First-principles data

1. bixbyite In2O3 [Ia-3], Al on In's site next to Mo on In's site, charge +2, spin 1/2, on the In site with 6 O at a mean 2.18 Å and the In site with 6 O at a mean 2.19 Å, about C1 symmetry, nucleus: In with 6 O at 2.11 to 2.27 Å, 3.34 Å from the atom with the most spin: PBEsol on HSE06 geometries indium-115 quadrupole coupling constant eQV_zz/h 132 MHz, Voronoi atomic spin population ρ 0.018 electrons